{"compound": "chalcopyrite copper indium diselenide", "method": "r²SCAN+rVV10", "theoretical density [g/cm3]": 5.77, "E_hull (compound itself excluded from the hull) [meV/atom]": -33, "cohesive energy per atom [eV atom⁻¹]": 3.58, "N(EF) [per eV per atom]": 0.00, "lab value": "density = 5.65 g/cm³ (298 K), cohesive energy = 3.239 eV per atom (heat of atomization)"}
{"compound": "orthorhombic Hf5BN4", "space_group": "Cmcm, No. 63", "method": "r²SCAN", "theoretical density [g/cm3]": 13.45, "E_hull (compound itself excluded from the hull) [meV/atom]": 54, "cohesive energy per atom [eV atom⁻¹]": 7.38, "N(EF) [per eV per atom]": 0.29}
{"compound": "Mn2Ni5Ge", "space_group": "Pbam", "method": "r²SCAN", "theoretical density [g/cm3]": 8.50, "E_hull (compound itself excluded from the hull) [meV/atom]": -1, "cohesive energy per atom [eV atom⁻¹]": 4.47, "N(EF) [per eV per atom]": 0.37}
{"compound": "orthorhombic ZnNa2S2", "space_group": "Ibam, No. 72", "method": "r²SCAN+rVV10", "theoretical density [g/cm3]": 2.86, "E_hull (compound itself excluded from the hull) [meV/atom]": 15, "cohesive energy per atom [eV atom⁻¹]": 3.19}